First-principles data

amorphous InGaZnO4 cooled from the melt at 3 K/ps, In atom (bonded to 4 O; to 5 O without the defect; 2.56 Å from the defect) at an O vacancy (charge 0; the missing O was bonded to 1 In, 1 Ga and 2 Zn; nearest metals Ga at 1.7 Å, Zn at 1.7 Å, In at 2.6 Å, Zn at 2.8 Å and Ga at 3.7 Å) | r²SCAN (remark: not checked against measurements; a learned potential made the glass; with the core hole its sign may differ) | initial-state ΔBE(In 1s) vs. the In mean in the defect-free film -0.13 eV | In 1s binding energy shift in the initial-state approximation, relative to the same atom without the defect -0.27 eV